[Pd(H₂O)₄]²⁺(aq) + C₁₀H₁₂N₂O₈⁴⁻(aq) ⇌ [Pd(C₁₀H₁₂N₂O₈)]²⁻(aq) + 4 H₂O (ligand, in any protonation state: ethylenediaminetetraacetate) was studied in PBE0-D3(BJ)/SMD//B3LYP-D4 with no outer waters (remark: the same calculation in ωB97M-V/SMD missed its lab check; the method's mean absolute error on like measurements is 10.0 log units), where its log stability constant (log₁₀ K) at 25 °C equals 57.2.
Within r2SCAN-D4/SMD//B3LYP-D4 with no outer waters, [Ag(CH₂N₅)(H₂O)](aq) + CH₂N₅⁻(aq) ⇌ [Ag(CH₂N₅)₂]⁻(aq) + H₂O (ligand, in any protonation state: 5-aminotetrazolate) (remark: the same calculation in ωB97M-V/SMD missed its lab check; the method's mean absolute error on like measurements is 10.1 log units) is found to have a log stability constant (log₁₀ K) at 25 °C of 8.3.
the reaction [GeCl(H₂O)₂]⁺ + Cl⁻ ⇌ [GeCl₂(H₂O)] + H₂O in aqueous solution was studied in ωB97M-V/SMD//B3LYP-D4 with 12 explicit outer waters plus a DLPNO-CCSD(T) correction found without them (remark: the same calculation in ωB97M-V/SMD missed its lab check; the method's mean absolute error on like measurements is 2.3 log units), where its log stability constant (log₁₀ K) at 25 °C equals 0.4.